{"formula": "amorphous indium gallium zinc oxide with an atomic ratio of In:Ga:Zn = 4:2:3", "case": "O atom (bonded to 1 In and 2 Ga; to 3 In and 1 Ga without the defect; 2.78 Å from the defect) at an O vacancy with one H 2.8 Å away (charge -1; as H on metal; the missing O was bonded to 3 In; the metals nearest to the vacant site are In at 1.9 Å, In at 2.0 Å, In at 2.5 Å, In at 3.1 Å and In at 3.2 Å)", "xc": "LAK on r2SCAN geometries", "remark": "such values missed their lab check; a learned potential made the glass; metals trap two of the electrons, and in HSE06 such forms are almost never as stable as charge +1", "quadrupole coupling C_Q of ¹⁷O [MHz]": 2.69}
{"formula": "indium zinc oxide (amorphous, 1 In per 5 Zn)", "case": "O atom (bonded to 1 In and 3 Zn; 2.82 Å from the defect) at an O vacancy holding one H (charge +1; as H on metal; the missing O was bonded to 2 In and 2 Zn; nearest metals Zn at 2.0 Å, Zn at 2.0 Å, In at 2.2 Å, In at 2.9 Å and Zn at 3.2 Å)", "xc": "DFT-r2SCAN", "remark": "such values missed their lab check; a learned potential made the glass", "quadrupole coupling C_Q of ¹⁷O [MHz]": -2.72, "field-gradient asymmetry η": 0.10}
{"formula": "amorphous indium gallium zinc oxide with an atomic ratio of In:Ga:Zn = 10:1:1", "case": "O atom (bonded to 3 In and 1 Ga; 3.14 Å from the defect) at interstitial H (charge -1; as H on metal; nearest metals In at 1.8 Å, Ga at 2.3 Å, In at 2.9 Å, In at 2.9 Å and In at 3.7 Å)", "xc": "HSE06 on r2SCAN geometries", "remark": "such values missed their lab check; a learned potential made the glass; usually not the lowest form at this charge", "quadrupole coupling C_Q of ¹⁷O [MHz]": 3.02}
{"formula": "gallium zinc oxide (amorphous, 1 Ga per 2 Zn)", "case": "O atom (bonded to 1 Ga and 3 Zn; 3.35 Å from the defect) at interstitial H (charge -1; as a hydroxyl; nearest metals Zn at 2.4 Å, Zn at 2.4 Å, Zn at 2.4 Å, Zn at 2.7 Å and Ga at 2.9 Å)", "xc": "HSE06 on r2SCAN geometries", "remark": "such values missed their lab check; a learned potential made the glass; it may ionize in a larger cell; metals trap two of the electrons, and in HSE06 such forms are almost never as stable as charge +1; includes a lasting rearrangement of the glass", "quadrupole coupling C_Q of ¹⁷O [MHz]": -2.54}
{"formula": "gallium zinc oxide (amorphous, 1 Ga per 1 Zn)", "case": "O atom (bonded to 2 Ga and 1 Zn; to 1 Ga and 2 Zn without the defect; 1.81 Å from the defect) at an O vacancy with one H 2.8 Å away (charge -1; as H on metal; the missing O was bonded to 2 Ga and 1 Zn; the metals nearest to the vacant site are Ga at 1.5 Å, Zn at 1.9 Å, Ga at 2.1 Å, Zn at 3.3 Å and Ga at 3.4 Å)", "xc": "HSE06 on r2SCAN geometries", "remark": "such values missed their lab check; a learned potential made the glass; metals trap two of the electrons", "quadrupole coupling C_Q of ¹⁷O [MHz]": 4.69}
{"formula": "amorphous In-Ga-Zn oxide (In:Ga:Zn = 2:3:1)", "case": "O atom (bonded to 1 In, 1 Ga and 1 Zn at 1.84 to 2.07 Å), defect-free, quenched sample 7", "xc": "DFT-r2SCAN", "remark": "such values missed their lab check; a learned potential made the glass", "quadrupole coupling C_Q of ¹⁷O [MHz]": 5.49, "field-gradient asymmetry η": 0.83}
{"formula": "amorphous In-Ga-Zn oxide (In:Ga:Zn = 2:1:2)", "case": "O atom (bonded to 2 In and 1 Ga; 2.90 Å from the defect) at interstitial H (charge -1; as H on metal; nearest metals Zn at 1.7 Å, Zn at 1.8 Å, In at 3.0 Å, Ga at 3.0 Å and In at 3.2 Å)", "xc": "LAK on r2SCAN geometries", "remark": "such values missed their lab check; a learned potential made the glass; usually not the lowest form at this charge", "quadrupole coupling C_Q of ¹⁷O [MHz]": 4.43}
{"formula": "amorphous indium gallium zinc oxide with an atomic ratio of In:Ga:Zn = 1:2:1", "case": "O atom (bonded to 1 In, 1 Ga and 2 Zn at 1.97 to 2.22 Å), defect-free, quenched sample 8", "xc": "HSE06 on r2SCAN geometries", "remark": "such values missed their lab check; a learned potential made the glass", "quadrupole coupling C_Q of ¹⁷O [MHz]": 2.55}
{"formula": "amorphous In2O3", "case": "O atom (bonded to 4 In at 2.12 to 2.27 Å), defect-free, quenched sample 5", "xc": "DFT-r2SCAN", "remark": "such values missed their lab check; a learned potential made the glass", "quadrupole coupling C_Q of ¹⁷O [MHz]": -1.41, "field-gradient asymmetry η": 0.84}
{"formula": "amorphous indium gallium zinc oxide with an atomic ratio of In:Ga:Zn = 1:1:4", "case": "O atom (bonded to 1 Ga and 2 Zn at 1.86 to 1.95 Å), defect-free, quenched sample 5", "xc": "DFT-r2SCAN", "remark": "such values missed their lab check; a learned potential made the glass", "quadrupole coupling C_Q of ¹⁷O [MHz]": 5.71, "field-gradient asymmetry η": 0.86}
{"formula": "amorphous indium gallium zinc oxide with an atomic ratio of In:Ga:Zn = 1:4:1", "case": "O atom (bonded to 1 In and 2 Ga; 2.98 Å from the defect) at an O vacancy (charge 0; the missing O was bonded to 1 In, 1 Ga and 1 Zn; nearest metals Ga at 1.5 Å, In at 1.6 Å, Zn at 2.2 Å, Ga at 3.3 Å and Ga at 3.6 Å)", "xc": "HSE06 on r2SCAN geometries", "remark": "such values missed their lab check; a learned potential made the glass", "quadrupole coupling C_Q of ¹⁷O [MHz]": 5.55}
{"formula": "indium zinc oxide (amorphous, 1 In per 2 Zn)", "case": "O atom (bonded to 1 In and 3 Zn; 3.24 Å from the defect) at an O vacancy (charge +2; the missing O was bonded to 1 In and 3 Zn; nearest metals Zn at 1.8 Å, In at 2.5 Å, Zn at 2.5 Å, Zn at 2.6 Å and In at 3.3 Å)", "xc": "DFT-r2SCAN", "remark": "such values missed their lab check; a learned potential made the glass; includes a lasting rearrangement of the glass", "quadrupole coupling C_Q of ¹⁷O [MHz]": 3.15, "field-gradient asymmetry η": 0.78}